r²SCAN predicts that ThSnGe in Cmcm has a formation energy of -0.7 eV atom⁻¹.
r²SCAN+D4 gives LiB18N18 in P3m1, no. 156 (NSP calculation) a V/N of 9 Å^3/atom.
HSE06 with independent particles, at 589 nm predicts that Cs3K3Ba4Ta2O12 in C2/m (wavelength: 589) has a n at 589 nm (HSE06, for ħω < direct Eg) of 1.90 and a refractive-index anisotropy Δn at 589 nm from the HSE06 electronic structure (when below the direct energy gap) of 0.038.
r²SCAN predicts that Nb6RhIn in Pm-3 has a formation energy of -0.2 eV atom⁻¹.
r²SCAN+U predicts that Na2ZnNiO4 in P2/c, no. 13 has a net magnetization of 0.0 μ_B/atom.
r²SCAN predicts that Cd2SnO4 in Pbam has a net magnetization of 0.0 μ_B/atom.
r²SCAN predicts that SrCuGa in P213 has a formation energy of -0.3 eV atom⁻¹.
TDDFT on the F centre (PBE0, in an embedded cluster) predicts that K3NaMgCl6 in R-3c has an average TD-DFT excitation energy of the F-center absorption band of 3.02 eV, a photon energy hν of the lowest F-centre band component (TDDFT) of 2.92 eV and a F-centre absorption band splitting by time-dependent density functional theory of 0.26 eV.
r²SCAN predicts that monoclinic titanium(II) oxide has a formation energy of -2.8 eV atom⁻¹. Experimentally, it has a formation enthalpy of -542.7 kJ/mol (monoclinic, 298 K).
r²SCAN+rVV10 gives TaVO5 in Pnma a net magnetization of 0.0 μ_B/atom.
r²SCAN predicts that Hf12Re5Os4Ag5 in Cmmm, no. 65 has a density of 15.82 g/cm³, a cohesive energy (E_coh) of 6.61 eV atom⁻¹ and a D(EF) of 0.301 per eV per atom.
r²SCAN+U gives BaTi4O6 in P4/mmm, no. 123 a density of 5.26 g/cm³ and an energy relative to competing phases of 62 meV/atom.